{"formula": "Ga8HfC7", "sg": "R-3m", "xc": "HSE06", "total magnetic moment per atom [Bohr magnetons per atom]": 0.00}
{"formula": "AlPd5Te", "sg": "P4/mmm", "xc": "r2SCAN", "formation energy per atom [eV/atom]": -0.51}
{"formula": "Cd3Ag2Cl8", "sg": "C2/m", "xc": "r2SCAN+rVV10", "V/N [A^3/atom]": 24.2}
{"formula": "Zn2GeSe4", "sg": "I-42m", "xc": "r2SCAN", "V/N [A^3/atom]": 24.5}
{"formula": "Sc4HfN4", "sg": "Cm", "xc": "r2SCAN", "V/N [A^3/atom]": 12.8}
{"formula": "Ag32HfY31", "sg": "Im-3m", "xc": "r2SCAN", "bulk elastic modulus [GPa]": 74}
{"formula": "Sm2Rh3Zn", "sg": "R-3m", "case": "(11-23) surface", "xc": "r2SCAN", "WF [eV]": 3.55}
{"formula": "Cu2BaTe2", "sg": "Pnma", "xc": "r2SCAN", "V/N [A^3/atom]": 25.9}
{"formula": "MoFeO4", "sg": "P-1", "xc": "r2SCAN+rVV10", "crystallographic density D_x [g/cm3]": 4.56, "formation energy ΔE_cp relative to the most competing phases [meV atom⁻¹]": 57, "crystal binding energy relative to isolated atoms [eV/atom]": 5.63, "observed": "MoFeO4 (β (MnMoO4 type, monoclinic), C2/m): density 4.368 g/cm³ (X-ray density)"}
{"formula": "Zr5Ge3", "sg": "P63/mcm", "xc": "PBEsol", "average vacancy-set energy [eV]": 2.44}
{"formula": "Zr7LaBa8O24", "sg": "Pm-3m", "xc": "r2SCAN0", "total magnetic moment per atom [Bohr magnetons per atom]": 0.03}
{"formula": "Bi2Ca3O", "sg": "Pbam", "xc": "r2SCAN", "V/N [A^3/atom]": 27.3}
{"formula": "HgAg2GeS4", "sg": "Pc", "xc": "r2SCAN", "crystallographic density D_x [g/cm3]": 5.53, "formation energy ΔE_cp relative to the most competing phases [meV atom⁻¹]": -9, "crystal binding energy relative to isolated atoms [eV/atom]": 3.02, "observed": "HgAg2GeS4 (orthorhombic): density 5.629 g/cm³ (X-ray density)"}
{"formula": "Zn2CdMgO4", "sg": "I-42m", "xc": "the study of doping limits (r2SCAN, against HSE06's band edges)", "n-type Fermi-level limit below E_C [eV]": -1.69, "E_F − E_V at the p-type doping limit [eV]": 0.37}
{"formula": "L11 PdPt", "sg": "R-3m", "case": "interstitial H", "xc": "r2SCAN", "single-atom hydrogen binding energy in the host [eV]": -0.13, "ΔV on adding one H atom [Å3]": 3.3, "change in total cell magnetisation on addition of one hydrogen atom [Bohr magnetons]": -0.85}
{"formula": "Sc3Se4", "sg": "C2/m", "xc": "r2SCAN", "formation energy per atom [eV/atom]": -1.97}
{"formula": "(10-10)-oriented Zr27PTe26 surface", "sg": "P-6m2", "xc": "r2SCAN", "specific surface energy [J/m2]": 1.17}
{"formula": "WCs2F7", "sg": "C2/c", "xc": "r2SCAN+U", "rigidity modulus [GPa]": 5, "Young's modulus E [GPa]": 15}
{"formula": "NiCa4Li", "sg": "C2/c", "xc": "r2SCAN+rVV10", "crystallographic density D_x [g/cm3]": 2.00, "formation energy ΔE_cp relative to the most competing phases [meV atom⁻¹]": 65, "crystal binding energy relative to isolated atoms [eV/atom]": 2.54, "DOS at the Fermi level [per eV per atom]": 0.68}
{"formula": "Al7MnY8O24", "sg": "P-1", "xc": "r2SCAN0", "crystallographic density D_x [g/cm3]": 5.48, "formation energy ΔE_cp relative to the most competing phases [meV atom⁻¹]": 12}
{"formula": "(010)-oriented Hg3SeS2 surface", "sg": "Cc", "xc": "r2SCAN", "ionisation energy [eV]": 5.65}
{"formula": "Ru5Ta3B2", "sg": "P4/mbm", "xc": "r2SCAN", "bulk elastic modulus [GPa]": 305}
{"formula": "Al3Ca3N5", "sg": "P-1", "xc": "a calculation of effective masses (r2SCAN on HSE06's structure, without spin-orbit coupling)", "energy of the lowest opposite-spin conduction state above the conduction band minimum [eV]": 0.00, "splitting between the lowest and next conduction bands at the conduction band minimum [eV]": 0.94, "minimum splitting between the top two valence bands near the VBM [eV]": 0.16, "minimum eigenvalue of the hole effective-mass tensor [m_e]": 1.28, "effective hole mass m_h* along the direction of largest mass [m_e]": 7.31, "magnitude of the exchange splitting of the valence band edge [eV]": 0.00}
{"formula": "Th2Ge", "sg": "I4/mcm", "xc": "r2SCAN+rVV10", "V/N [A^3/atom]": 27.6}